According to DFT (LDA), Sr3BPO3 (space group P6_3/mmc, No. 194) (remark: doubtful: it includes the strain energy of another functional's geometry) has a formation energy from the elements of -2.56 eV/atom.
At the DFT-HSE06 level, magnesium boronitride (Mg3BN3) (space group P4/mmm, No. 123) shows a formation energy from the elements of -0.85 eV/atom.
According to LAK, InAl4N5 (space group R3m) (remark: doubtful: it includes the strain energy of another functional's geometry) has a formation energy from the elements of -1.21 eV/atom.
According to RPA@r2SCAN, RbClF6 (space group R-3m, No. 166) has a formation energy from the elements of -1.04 eV/atom.
At the LAK level, AgBa2 (space group R-3m, No. 166) (remark: doubtful: it includes the strain energy of another functional's geometry) shows a formation energy from the elements of -0.10 eV/atom.
According to PET-OMAD-S (machine-learned potential), InZnPdBa (space group R3m, No. 160) has a formation energy from the elements of -0.45 eV/atom.
At the DFT-HSE06 level, Sc3SiTe2 (space group Immm, No. 71) shows a formation energy from the elements of -1.19 eV/atom.
According to MACE-MPA-0 (machine-learned potential), SiCO4 (space group P1, No. 1) has a formation energy from the elements of -1.92 eV/atom.
At the N12 level, Ag3ZrY2 (space group P-3m1, No. 164) shows a formation energy from the elements of -0.10 eV/atom.
At the PET-OMAD-S (machine-learned potential) level, SiGe (space group P-6m2) shows a formation energy from the elements of 0.01 eV/atom.
According to DFT-r2SCAN, PbHfGe2O8 (space group Cmm2, No. 35) has a formation energy from the elements of -2.01 eV/atom.
At the optB88-vdW level, Pb2Be2PAs3 (space group C2, No. 5) (remark: doubtful: it includes the strain energy of another functional's geometry) shows a formation energy from the elements of -0.05 eV/atom.
At the DFT-PBEsol level, Ag2Sb (space group Fm-3m, No. 225) shows a formation energy from the elements of 0.13 eV/atom.
According to PET-OMAD-S+D3(BJ) (machine-learned potential), Sr2GeI6 (space group R-3m, No. 166) has a formation energy from the elements of -1.57 eV/atom.
At the DFT-PBEsol level, ZnRbP (space group P-6m2, No. 187) shows a formation energy from the elements of -0.41 eV/atom.
According to DFT-r2SCAN, RbCsSc2Se4 (space group P-6m2) has a formation energy from the elements of -1.86 eV/atom.